Q: What does r2SCAN + Boltzmann transport with electron-phonon scattering give for LaAu (Cmcm) (axes a < c < b) (remark: this method missed its lab check on Hall coefficients for a constant mean free path)?
A: The ordinary Hall effect (OHE) coefficient in a weak a-axis magnetic field at 295 K (negative for electrons) is -2.08 ×10⁻¹⁰ m³/C, the initial slope dρ_H/dB of the ordinary Hall resistivity for B ∥ b at 295 K (negative if electron-like) is -2.59 ×10⁻¹⁰ m³/C, the ordinary weak-field Hall coefficient at 295 K with the field along the c axis (negative for electron-like carriers) is -2.19 ×10⁻¹⁰ m³/C, the low-field ordinary Hall constant at 295 K, averaged over field directions (positive if hole-like) is -2.29 ×10⁻¹⁰ m³/C and the phonon-limited Hall mobility at 295 K from direction-averaged transport coefficients is 9.7 cm² V⁻¹ s⁻¹.

Q: What does DFT (r2SCAN) give for an O atom (bonded to 2 In, 1 Ga and 1 Zn at 2.03 to 2.24 Å) in amorphous InGaZnO4 (a-InGaZnO4) (undefected host, quenched structure no. 6) (remark: such values missed their lab check; a learned potential made the glass)?
A: The ¹⁷O NMR quadrupolar coupling parameter C_Q is 4.27 MHz and the electric-field-gradient (EFG) asymmetry η is 0.62.

Q: What does transition-state theory on rev-vdW-DF2//r2SCAN+rVV10 (no better than guessing on published processes) give for the initial uptake of MoO2Cl2 after the inhibitor 3-hexyne (100 Pa; a layer with a one-molecule gap in each cell wherever it stays) on clean molybdenum (110) versus OH-terminated amorphous HfO2 (6.7 OH/nm²) (P_prec = 10 Pa) (remark: this method missed its lab check on sticking probabilities; first steps on ideal surfaces, not a film's selectivity; one patch of a glass that a learned potential made; this approach missed its lab check on selectivity; uptake on Mo(110) may be too high)?
A: The log10[uptake rate on Mo(110) / uptake rate on HfO2] at 250 °C is 0.0, the log10[uptake rate on Mo(110) / uptake rate on HfO2] at 400 °C is 0.1 and the log10[uptake rate on Mo(110) / uptake rate on HfO2] at 550 °C is 0.4.

Q: What does binary-encounter-Bethe (BEB) theory on Hartree-Fock orbitals with an ωB97M-V threshold give for gaseous WMe (name: methyltungsten) (remark: not checked against measurements; Hartree-Fock's electronic state may differ from DFT's)?
A: The ⟨σ_ion v⟩ for Maxwellian electrons at kT_e = 2 eV is 9.3e-16 m³/s, the ⟨σ_ion v⟩ for Maxwellian electrons at kT_e = 3 eV is 5.1e-15 m³/s, the ⟨σ_ion v⟩ for Maxwellian electrons at kT_e = 5 eV is 2.4e-14 m³/s and the ⟨σ_ion v⟩ for Maxwellian electrons at kT_e = 10 eV is 9.3e-14 m³/s.

Task: estimate the B2GP-PLYP-D3(BJ)//ωB97X-D3(BJ) result for the gas-phase dissociation IrCp(py) → Ir(py) + Cp (py: pyridine) (remark: not checked against measurements; spin-contaminated).
Answer: bond dissociation energy (BDE) at 0 K 5.43 eV

Task: estimate the transition-state theory on optB88-vdW//r2SCAN+rVV10 result for benzenethiol adsorbed on methylated amorphous SiO2 (a model of SiOCH), with 2.8 Si-CH3 and 1.4 OH per nm² (1.45 nm² cell) (remark: not checked against measurements; one patch of a glass that a learned potential made; the slab may have a lower form).
Answer: Arrhenius desorption activation energy of the intact molecule at 250 °C 0.91 eV, log10 of the rate constant for non-dissociative desorption in s⁻¹ at 150 °C 6.1, log10 of the rate constant for non-dissociative desorption in s⁻¹ at 250 °C 8.2, log10 of the rate constant for non-dissociative desorption in s⁻¹ at 350 °C 9.6 and log10 of the rate constant for non-dissociative desorption in s⁻¹ at 450 °C 10.6

Q: What does DFT (r2SCAN) give for a Zn atom (bonded to 4 O at 1.90 to 2.03 Å) (the higher in coupling of 2 such) in amorphous In-Ga-Zn-O (In:Ga:Zn = 1:1:4) (undefected host, quenched structure no. 3) (remark: such values missed their lab check; a learned potential made the glass)?
A: The ⁶⁷Zn C_Q is 19.5 MHz and the electric-field-gradient (EFG) asymmetry η is 0.63.

Task: estimate the r2SCAN+rVV10 result for the ligand transfer O* + SF4 → O-SF3* + F*, which hands F to a top Ti atom (originally bonded to 5 O) on adsorbate-free anatase TiO2(101) (simulation cell with a 1.55 nm² cross-section parallel to the surface) (remark: not checked against measurements; no saddle was found; the barrier from the intact adsorbed state is unknown).
Answer: barrier height measured from the initial state of the reaction path 0.00 eV

Q: What does HSE06 on r2SCAN geometries give for an In atom (neighbours O at 2.08, 2.11, 2.14, 2.15 and 2.23 Å; nearest metal Ga at 3.08 Å; 2.6 Å from the defect) at an O vacancy (charge +1; the missing O was bonded to 3 In and 1 Ga; nearest metals Ga at 1.9 Å, In at 2.3 Å, In at 2.6 Å, In at 2.6 Å and Ga at 3.2 Å) in amorphous In-Ga-Zn-O (In:Ga:Zn = 1:4:1) (remark: a learned potential made the glass; this form is never the stable one in HSE06)?
A: The s-channel spin population in the atom's projector augmented-wave sphere is 0.007 electrons, the p spin population ρp inside the atom's PAW sphere is 0.000 electrons and the d contribution to the atomic spin moment inside the PAW sphere is 0.000 electrons.

Task: estimate the TASK result for an O vacancy with added N near the interface of amorphous Al2O3 on amorphous InGaZn4O7 (2.2 Å into the amorphous InGaZn4O7 from interface 1) (remark: one site in one model; a metastable level in HSE06; the glass itself may hold the carrier; includes a wider rearrangement of the stack; the same calculation in HSE06 missed its lab check).
Answer: (+2/+1) charge transition level above the a-InGaZn4O7 VBM 0.22 eV

Task: estimate the PW6B95-D3(BJ)//ωB97X-D3(BJ) result for an intermediate of the gas-phase silylation Rh(C2H4)2Cp + SiH4 → Rh(C2H4)2(SiH3) + CpH (singlet state, reacting bonds present: old Rh–C and new Rh–Si only) (remark: not checked against measurements).
Answer: enthalpy relative to the separated reactants at 298 K 79.2 kJ/mol

Task: estimate the rev-vdW-DF2 result for pseudomorphic Rh on the bare Ti-face of TiN(111) (remark: the same calculation in r2SCAN+rVV10 missed its lab check on wetting; the slab's magnetism may be an artefact).
Answer: energy change per atom on transferring metal from its unstrained bulk to monolayer 1 (negative when it wets) -0.92 eV, ΔE per atom for adding monolayer 2 from unstrained bulk metal 0.87 eV, ΔE per atom for adding monolayer 3 from unstrained bulk metal 0.27 eV, Δγ = (EML/sub − E_sub − N E_bulk)/A -1.91 J m⁻² and binding energy per atom of the first monolayer relative to free atoms (positive = bound) 7.03 eV

Task: estimate the optB88-vdW//rev-vdW-DF2 result for the reaction CH2CHCH* → CHCHCH* + H* on Mo(110) (remark: not checked against measurements).
Answer: reaction energy for separately adsorbed reactants and products -0.37 eV

Task: estimate the HSE06 ΔSCF on r2SCAN geometries result for a Ga atom (neighbours O at 1.85, 1.91 and 1.91 Å; H at 1.60 Å; nearest metal Zn at 2.84 Å; 1.6 Å from the defect) at an O vacancy holding one H (charge +1; as H on metal; the missing O was bonded to 1 Ga and 3 Zn; nearest metals Ga at 1.7 Å, Zn at 2.1 Å, Zn at 2.4 Å, Zn at 2.8 Å and Zn at 3.3 Å) in amorphous In-Ga-Zn-O (In:Ga:Zn = 1:3:6) (remark: not checked against measurements; a learned potential made the glass; without the cell's charged background, about 0.2 eV higher per unit of positive charge).
Answer: gallium 2p core-level binding energy minus its mean value in the film without defects 0.44 eV

Q: What does HSE06 on r2SCAN geometries (VASP) give for Cu interstitial at the (111) CTB in gallium(III) arsenide (GaAs) (F-43m) (rotational twin, defect charge q = +1) (remark: not checked against measurements; uncertain by about 0.005 eV from the potential step across the fault)?
A: The minimum segregation energy over sites in the planar fault, for the side of the polar fault on which the defect has the lower energy, negative if bound to the fault is 0.039 eV.

Task: estimate the transition-state theory on rev-vdW-DF2//r2SCAN+rVV10 result for (cyclopentadienyl)tris(dimethylamido)hafnium adsorbed on a full inhibitor layer of 1-hexyne (bound by BuCCH → C6H9* + ½ H2; 6.3 per nm²) on clean Ru(0001) (1.57 nm² periodic slab, gas held at 10 Pa) (remark: not checked against measurements; with estimated vibrations).
Answer: common logarithm of the fraction of sites occupied by the intact molecule at equilibrium at 250 °C, disregarding reactions -11.0